At the DFT (PBEsol) level, Y8Ni (#189) shows a bulk modulus of 47 GPa.
At the HSE06 hybrid DFT level, a neutral I vacancy (site 2 of 3) in KNa4I5 (Immm) (30-atom cell, from the pure elements) shows a defect formation energy of 3.75 eV.
At the DFT (PBEsol) level, In2Al5GeSb6 (#1) (intermediate defect pair) (remark: doubtful: the reference from which the result counts may be unsound) shows an interaction energy of the pair (negative for attraction) of 0.128 eV.
According to r2SCAN+rVV10, a neutral O vacancy (next to 3 Cr and 1 Mn) in Mn2Cr3FeO8 (R-3m) (28-atom cell) has a net spin moment of the cell of 8 μB and a largest spin moment on one atom of 4.144 μB.
According to r2SCAN meta-GGA, Hf3ZrO (#1) has a lattice constant a of 5.627 Å, a lattice constant b of 6.054 Å and a lattice constant c of 6.054 Å.
At the WC level, In2AlGa2As4Sb (#8) (remark: doubtful: the gap is so narrow that the bands may be crossed or inverted) shows a calculated band gap of 0.07 eV.
According to DFT-LDA, Ge2STe (P21/m) has a calculated smallest direct gap of 0.716 eV.
According to DFT (PBEsol), the point defect Al_As^{0} (next to 1 Al and 3 In) in In3GaAl2As6 (#8) (periodic cell with 36 atoms) (remark: doubtful) has a net spin moment of the cell of 0.332 μB and a largest spin moment on one atom of 0.050 μB.
At the PET-MAD-S 1.6 (machine-learned potential) level, the (111) surface plane of AuCu3-type YTl3 (8.1 Å thin film) shows a surface energy of 0.72 J/m2.
According to DFT-LDA, the (110) surface plane of Nb5Pd4Au (#123) (3.9 Å thin film) has a density of states within about 0.2 eV of the Fermi level of 1.215 states/eV per atom.
At the HSE06 hybrid DFT level, the (101) surface of NiCu4 (I4/mmm) (5.0 Å film) shows a work function of 4.44 eV.
At the r2SCAN meta-GGA level, the (100) surface plane of Fr2NbSeBr5 (#107) (11.3 Å thin film) shows an ionization energy of 6.29 eV.
According to DFT-LDA, the point defect S_O in cubic perovskite SrSiO3 (1 of 24 replaced) (remark: doubtful: it includes the strain energy of another functional's geometry) has a substitution energy of 6.79 eV.
According to r2SCAN meta-GGA, Ba2CaMgCd2P2As2 (#8) (remark: doubtful) has a mean electron mass of 0.36 m_e.
At the r2SCAN meta-GGA level, the point defect N_C (next to 3 Ta and 3 Ti) in TaTi2C3 (#164) (1 of 12 replaced) shows a substitution energy of -1.39 eV.
According to DFT (PBEsol), the (010) surface plane of La2OS2 (#36) (22.9 Å thin film) has an electron affinity of 2.94 eV.
At the DFT (PBEsol) level, Zn3S2Te (#44) shows a mean electron mass of 0.13 m_e.
At the r2SCAN meta-GGA level, the point defect Br_S (site 2 of 3) in BeY3CrS7 (#173) (1 of 14 replaced) (remark: not the ground state) shows a net spin moment of the cell of 7 μB and a largest spin moment on one atom of 3.330 μB.
According to N12, the (110) surface of Hf5CN4 (I4/mmm) (9.0 Å film) (remark: doubtful: it includes the strain energy of another functional's geometry) has a surface energy of 1.69 J/m2.
At the vdW-DF level, LuAuAl (P31m) shows a density of states within about 0.4 eV of the Fermi level of 0.499 states/eV per atom.
According to r2SCAN+SOC, CdSbP (#5) (remark: doubtful) has a hole mass (harmonic mean over directions) of 0.203 m_e.
At the MS-PBEl level, the point defect V_Se^{0} (site 3 of 3) in Nb2W2S5Se3 (#8) (periodic cell with 24 atoms) shows a density of states within about 0.4 eV of the Fermi level of 0.439 states/eV per atom.
At the r2SCAN meta-GGA level, the point defect Sn_Ga (next to 1 P and 3 Sb) in Ga8P3As2Sb3 (#156) (1 of 24 replaced) shows a calculated gap between filled and empty levels of 0.000 eV.
At the DFT (PBEsol) level, Y2Co2Ga (#127) shows a bulk modulus of 96 GPa.
According to HSE06 hybrid DFT, the point defect O_i^{0} in HfZr4C5 (#12) (30-atom supercell, elemental reference states) (remark: doubtful: it includes the strain energy of another functional's geometry) has a defect formation energy of 0.62 eV.
According to r2SCAN meta-GGA, KAsS3 (#4) has a lattice constant a of 4.629 Å, a lattice constant b of 7.671 Å and a lattice constant c of 7.745 Å.
According to HSE06 hybrid DFT, IrAsTe (P21/c) has a calculated band gap of 0.73 eV.
According to DFT (PBEsol), the (100) surface plane of RuPdO4 (#65) (9.5 Å thin film) has a calculated band gap of 0.00 eV.
According to HSEsol, the point defect V_Mg^{0} in MgIr2O6 (#136) (periodic cell with 36 atoms) has a density of states within about 0.4 eV of the Fermi level of 0.286 states/eV per atom.
At the HSE06 hybrid DFT level, the point defect S_O (next to 2 Ca and 2 Sn) in perovskite CaSnO3 (1 of 24 replaced) shows a lattice constant a of 5.662 Å, a lattice constant b of 8.102 Å, a lattice constant c of 5.551 Å, a mean distance from the doped site to its 4 nearest neighbours of 2.496 Å and a change in volume per atom of 3.257 %.
According to HSE06 hybrid DFT, the point defect Ge_Sb (site 2 of 4) in In3Al2PSb4 (#160) (1 of 16 replaced) has a calculated widest gap near the Fermi level of 0.227 eV and a calculated gap between filled and empty levels of 0.000 eV.
At the HSE06 hybrid DFT level, the point defect V_Cl^{0} in Sr2ScO3Cl (#129) (periodic cell with 28 atoms) shows a calculated widest gap near the Fermi level of 2.884 eV, a calculated gap between filled and empty levels of 0.901 eV, a net spin moment of the cell of 1 μB and a largest spin moment on one atom of 0.040 μB.